Simulation summary

With HSE06 on r²SCAN geometries, we obtain for an O atom (bonded to 1 In, 2 Ga and 1 Zn at 1.90 to 2.37 Å) in underdense amorphous InGaZnO4 of density 5.24 g/cm³ (non-defective cell, melt-quench realization 1) (remark: such values missed their lab check; a learned potential made the glass) a nuclear quadrupole coupling constant C_Q of ¹⁷O of 3.83 MHz.